Task: estimate the rev-vdW-DF2 result for H diffusion along the coincidence interface of Cu(111) with two sheets of graphene (12:13 surface unit cell match, twist angle 16.1°, graphene strain -1.5% and -1.5%) (remark: the same calculation in r2SCAN missed its lab check; an idealized interface).
Answer: Em of interstitial H along [-101] 0.17 eV and Em of interstitial H along [1-21] 0.17 eV